DFT results

formula  symmetry  method  result
Cu1 Sc2 Sn6  No. 65  r²SCAN  reflectivity (450 nm) 65 %; reflectivity (550 nm) 67 %; reflectivity (633 nm) 67 %; reflectivity (650 nm) 67 %
Fe4 Ni8 Y1  No. 139  r²SCAN  yttrium electric field gradient (Vzz) 1.42 ×10²¹ V/m²; EFG asymmetry parameter η at the Y site 0.00; iron electric field gradient (Vzz) -6.92 ×10²¹ V/m²; EFG asymmetry parameter η at the Fe site 0.69
GaSF  Pmn21  r2SCAN+rVV10  volume 18.9 Å³ per atom
CsCu2GeF8  C2/m  HSE  max abs(m) in Cu atomic spheres 0.42 μ_B
Cu2HgSiSe3S  Cm  HSE  calculated Eg (direct) 1.08 eV; calculated Eg (with SOC) 1.04 eV; calculated lowest direct energy gap with spin–orbit effects 1.04 eV
La2 Pt3 Si4 Tc1  No. 115  r²SCAN  resistivity–mean free path product along the worst axis 67.0 ×10⁻¹⁶ Ω m²
Au1 Pd2 Sn2  No. 156  r²SCAN  ε″ (interband, 3 eV) 11; ε″ (interband, 5 eV) 6.8
Ac1 O8 P2 Sc1  No. 164  r²SCAN  energy separation between the two highest valence bands 0.13 eV
Br6 Cs1 Cu1 Y1  No. 1  r2SCAN+rVV10  effective density of states at the valence band edge at 300 K 1.1e+20 per cm³; spacing between the uppermost valence band and the next one of like spin 0.14 eV; energy distance to the opposite-spin VBM 0.05 eV
Nb15 W1  No. 65  r²SCAN  Fermi-level DOS including spin-orbit effects 1.29 per eV per atom; SOC-corrected cohesive energy 6.43 eV per atom
Ba1 Cd2 Ge2  No. 139  r²SCAN  resistivity–mean free path product along the worst axis 44.5 ×10⁻¹⁶ Ω m²
In2 Ti1 Zr9  No. 123  r²SCAN  real part of the dielectric function at 633 nm -5.7; imaginary dielectric function ε2(633 nm) 22
Cu2 Gd1 Si2  No. 139  r²SCAN  normalized volume derivative of the magnetic moment, (V/M)(dM/dV) 0.02; bulk modulus 123 GPa
Mg2 Rh5 Si2 Zn1  No. 127  r²SCAN  unscreened intraband plasma energy 2.94 eV; smallest eigenvalue of the unscreened plasma frequency tensor 2.25 eV; lowest bulk plasmon energy 19.38 eV; plasmonic quality factor −ε1/ε2 at 633 nm 0.05; percentage of solar radiation absorbed by an opaque slab 44 %; visible light transmittance of a 10 nm film 29 %
Fe1 In1 O1  No. 123  r2SCAN+rVV10  iron electric field gradient (Vzz) 7.19 ×10²¹ V/m²; EFG asymmetry parameter η at the Fe site 0.01; indium electric field gradient (Vzz) 13.6 ×10²¹ V/m²; EFG asymmetry parameter η at the In site 0.03; absolute value of eQV_zz/h at the indium nucleus 254 MHz; highest pure quadrupole resonance frequency of indium 42.3 MHz
HfZrTa4  F-43m  r²SCAN  reflectivity (450 nm) 61 %; reflectivity (550 nm) 55 %; reflectivity (633 nm) 53 %; reflectivity (650 nm) 53 %